DFT results

Crystal, Space group, Theory, Result, experimental value
GdSI, #59, r2SCAN+D4, crystallographic density D_x 4.91 g/cm³, "GdSI (hexagonal, P-6): density = 4.98 g/cm³ (X-ray density)"
CuBaN, #139, r2SCAN+rVV10, crystallographic density D_x 5.90 g/cm³; E_coh per atom 4.23 eV per atom; D(E_F) 0.20 per eV per atom, -